First-principles data

crystal	space group	system	theory	remark	result
Zn2Pt5Cu	I4/mmm, No. 139	using the Mg2Pt5Cu cell parameters	HSE06	doubtful	density of states within about 0.2 eV of the Fermi level 0.468 states/eV per atom
HfTaCSb	P63mc, No. 186	-	PBEsol	-	density of states within about 0.2 eV of the Fermi level 0.311 states/eV per atom; shear modulus (Hill average) 96.40 GPa; Young's modulus (Hill average) 244.5 GPa; elastic constant C11 267.9 GPa; elastic constant C12 118.9 GPa; elastic constant C13 127.2 GPa
CaAuSi2	P63/mmc, No. 194	-	SOGGA	-	density of states within about 0.2 eV of the Fermi level 0.332 states/eV per atom
Mn5W	C2/m, No. 12	-	r²SCAN	doubtful: the cells may be in different spin or electronic states, so their differences needn't come from the stated change	density of states within about 0.2 eV of the Fermi level 0.865 states/eV per atom; spin polarisation near the Fermi level 28.74 %; largest spin moment on one atom 2.603 μB